Computed values

BaBe₂N₂ (barium beryllium nitride) [Pmc2₁]; r2SCAN+rVV10; calculated E_g 0.77 eV